DFT results

RuAl (ruthenium aluminide) (Pm3̄m, no. 221) (uniaxial deformation normal to the (111) planes, Poisson effect suppressed) was studied in r²SCAN (remark: run without spin, though a magnetic state lies lower at the highest stress; past the first instability in r2SCAN), where its in-plane normal stress along [11̄0] at maximum stress (tension positive) equals 22.7 GPa, its in-plane normal stress perpendicular to [11̄0] at maximum stress (tension positive) equals 22.7 GPa, its shortest Ru–Al bond length at peak stress among bonds present in the unstrained crystal equals 2.68 Å, its d_max(Ru–Al) at peak stress over pairs that are neighbors at zero strain equals 3.36 Å, its d_min(Ru–Ru) at peak stress (neighbor pairs of the unstrained lattice) equals 3.31 Å and its longest Ru–Ru bond length at peak stress (bonds as defined in the unstrained crystal) equals 3.31 Å.
The reaction Hf(hfac)2* + 2 F* → Hf vacancy + HfF2(hfac)2(g) at a top Hf atom (originally bonded to 6 F) on (100) HfF₄ (1.52 nm² slab cell) was studied in HSE06-D3(BJ)//r2SCAN+rVV10 (remark: not checked against measurements; a state may be metastable; crowded by its periodic images), where its etch product desorption energy equals 3.33 eV.
The reaction Hf* + F* + Hacac(g) → Hf(acac)* + HF(g) at a top Hf atom (originally bonded to 6 F) on (100) HfF₄ (1.52 nm² slab cell) was studied in HSE06-D3(BJ)//r2SCAN+rVV10 (remark: not checked against measurements), where its energy change on ligand uptake equals -1.23 eV.
Interstitial Zn in diamond cubic Si (Fd-3m) (net spin 0 μB at charge +2 and 1 μB at charge +1) was studied in HSE06, where its (+2/+1) thermodynamic transition level above the valence band edge equals 0.32 eV and its (+2/+1) thermodynamic transition level below the conduction band edge equals 0.82 eV.
Platinum substituting for copper in CuAl₂ (copper dialuminide) (I4/mcm, no. 140) (element-rich limits at μi = μi(pure element) or where a vacancy formation energy reaches zero, other compounds neglected) was studied in r²SCAN (remark: not checked against measurements), where its Pt impurity formation energy in the Cu-rich limit, referenced to bulk Pt equals -1.77 eV and its Pt impurity formation energy in the Al-rich limit, referenced to bulk Pt equals -2.24 eV.
the gas-phase dissociative electron attachment e⁻ + Mo(NtBu)(NH2)2 → Mo(NH2)2 + NtBu⁻ was studied in PBE0-D3(BJ)//ωB97X-D3(BJ) (remark: not checked against measurements; a ground state's spin is unsure), where its minimum energy thermochemically required for the reaction at 0 K equals 3.99 eV.
the water-solvated [TaCl(OH)₄(H₂O)] complex (octahedral coordination, spin singlet) was studied in ωB97M-V/SMD//B3LYP-D4 with no outer waters, where its bond order between tantalum and chlorine from Wiberg analysis equals 0.56, its lowest Ta–OH Wiberg bond index equals 0.89, its largest Ta–hydroxide Wiberg bond order equals 0.99 and its WBI for the Ta–O_water bond equals 0.29.
Within HSE06, bromine substituting for oxygen in baddeleyite-type hafnia (oxygen site having 3 hafnium neighbours, mean distance 2.08 Å, excess of spin-up over spin-down worth 0 μB at charge +5 and 1 μB at charge +4) (remark: it has rearranged away from the named sites; one charge is never the lowest (negative U); an unsure charge correction; the host also self-traps holes; such barriers missed their lab check, and real ones can be far lower) is found to have a classical thermal barrier for hole capture from the 1D configuration-coordinate model, starting charge state +4 of 0.41 eV.
wz-AlN with V_N at the 180° DW on (213̄0) (inversion domain boundary (IDB*) stepping via migration of its kinks, kink spacing 2½ cells, -2% biaxial strain normal to the polar axis, q = +1, 81 Å² of wall per defect) was studied in r2SCAN on r2SCAN+rVV10 geometries (remark: not checked against measurements; uncorrected for its images' field, which can attract the wall), where its migration barrier for the domain-wall step through the defect, easier direction equals 0.775 eV, its Ea for the wall step through the defect, harder direction equals 0.779 eV, its overall energy barrier for the domain wall to pass the defect, easier direction equals 1.535 eV and its highest overall energy barrier for domain-wall motion past the defect in the harder direction equals 1.569 eV.
An O atom (bonded to 1 In and 3 Zn; 2.99 Å from the defect) at an O vacancy (charge +2; the missing O was bonded to 1 In and 3 Zn; nearest metals Zn at 2.0 Å, Zn at 2.0 Å, Zn at 2.3 Å, In at 2.4 Å and In at 3.3 Å) in amorphous In-Ga-Zn-O (In:Ga:Zn = 1:1:2) was studied in HSE06 on r2SCAN geometries (remark: such values missed their lab check; a learned potential made the glass; includes a lasting rearrangement of the glass; the sign means little, as η is near 1), where its C_Q (e²qQ/h) of ¹⁷O equals 2.34 MHz.
Within r2SCAN on r2SCAN+rVV10 geometries, a surface Ir atom (bonded to 9 Ir, and to Cl of the adsorbate; 1.2 Å below the adsorbate-free surface's top heavy atom; one of 3 alike) beside reacted SiMeCl3 (split into CH3Cl2Si (on Ir and O) and Cl (on Ir)) on (2×2)-O_fcc/Ir(111) at θ_O = 0.25 (surface coverage 0.98 nm⁻²) (remark: other products may be lower) is found to have a ground-state Bader charge of Ir of 0.07 e, a Bader atomic charge q(Ir) in the core-hole final state, hole charge counted of -0.10 e and a spread of the Ir 4f7/2 initial-state shifts across like atoms (highest minus lowest) of 0.18 eV.
Within r2SCAN-D4/SMD//B3LYP-D4 with no outer waters, the aqueous conversion of [MoO2(H2PO4)(OH)(H2O)2] (distorted octahedral, singlet, ligand bound by 1 phosphoryl O, protonated at phosphoryl O ×2) to [MoO2(H2PO4)(OH)(H2O)] (octahedral, singlet, ligand bound by 2 phosphoryl O, protonated at phosphoryl O ×2) (balanced by liquid water; ligand, in any protonation state: phosphate) (remark: not checked against measurements) is found to have a ΔG⦵ at 25 °C of 4.6 kJ mol⁻¹.
Within ωB97M-V//ωB97X-D3(BJ), the gas-phase dissociation ZnEt(iPr)⁻ → Zn(iPr)⁻ + C2H5 (remark: not checked against measurements; more diffuse functions might bind the anion more; the ion is at best metastable) is found to have a reaction energy for dissociation at 0 K of 1.50 eV.
Within transition-state theory on ωB97M-V//r2SCAN+rVV10, Mo(CO)6 adsorbed on a full inhibitor layer of (dimethylamino)dimethyl(octyl)silane (bound by SiMe2(nOct)(NMe2) + H* → SiC10H23* + C2H7N; 2.7 per nm²) on amorphous Al₂O₃ surface with an OH density of 7.2 nm⁻² (in-plane cell area 1.11 nm²) (remark: not checked against measurements; one patch of a glass that a learned potential made; the slab has a lower form; with estimated vibrations) is found to have an Arrhenius activation energy of molecular desorption at 250 °C of 0.66 eV, a decadic logarithm of the molecular desorption rate constant in s⁻¹ at 150 °C of 8.6, a decadic logarithm of the molecular desorption rate constant in s⁻¹ at 250 °C of 10.1 and a decadic logarithm of the molecular desorption rate constant in s⁻¹ at 350 °C of 11.1.
Within transition-state theory on ωB97M-V//r2SCAN+rVV10, the reaction Mo(CO)6 → Mo(CO)5* + CO at a full inhibitor layer of 2,2,6,6-tetramethyl-3,5-heptanedione (enol) (bound by Hthd + OH* → C11H19O2* + H2O; 1.4 per nm²) on amorphous SiO₂ surface with an OH density of 4.1 nm⁻² (supercell area 1.45 nm², p_gas = 10 Pa) (remark: not checked against measurements; an unconfirmed saddle; one patch of a glass that a learned potential made; the reference layer relaxed to a lower form; the separated products may be too high; the slab has a lower form; with estimated vibrations) is found to have a base-10 logarithm of the per-site net rate in s⁻¹ at 150 °C, assuming no competing reactions of -12.7, a base-10 logarithm of the per-site net rate in s⁻¹ at 250 °C, assuming no competing reactions of -10.4 and a base-10 logarithm of the per-site net rate in s⁻¹ at 350 °C, assuming no competing reactions of -8.7.
Sodium substituting for silicon in 4H-silicon carbide (substitutional site 2a, coordination number 4 with C ligands, mean bond length at the site 1.88 Å) was studied in r²SCAN (remark: this charge state isn't settled), where its minimum Na–C interatomic distance in charge state +1 equals 2.21 Å and its off-center displacement of Na (charge state +1) equals 0.05 Å.